Computed values

## Sc<sub>3</sub>RuIr<sub>2</sub> [P-3m1]
DFT-r2SCAN results
dip position in the reflection spectrum: 420 nm
dip reflectivity R<sub>dip</sub>: 35 %

## ScIr3B [Pm-3m]
DFT-r2SCAN results
dip position in the reflection spectrum: 660 nm
dip reflectivity R<sub>dip</sub>: 40 %

## Sc<sub>2</sub>Ir [Pnma]
DFT-r2SCAN results
dip position in the reflection spectrum: 540 nm
dip reflectivity R<sub>dip</sub>: 44 %

## Mg2Au3Al [Cmmm]
DFT-r2SCAN results
dip position in the reflection spectrum: 740 nm
dip reflectivity R<sub>dip</sub>: 79 %

## Sr2AgAu4Zn3 [P-4m2]
DFT-r2SCAN results
dip position in the reflection spectrum: 630 nm
dip reflectivity R<sub>dip</sub>: 70 %

## Hf<sub>6</sub>Sn<sub>2</sub>Si [P-62m]
DFT-r2SCAN results
dip position in the reflection spectrum: 400 nm
dip reflectivity R<sub>dip</sub>: 40 %

## Rh<sub>4</sub>IrZn<sub>5</sub> [P4/mmm]
DFT-r2SCAN results
dip position in the reflection spectrum: 600 nm
dip reflectivity R<sub>dip</sub>: 41 %

## CaYCuSi<sub>3</sub> [Fmmm]
DFT-r2SCAN results
dip position in the reflection spectrum: 430 nm
dip reflectivity R<sub>dip</sub>: 39 %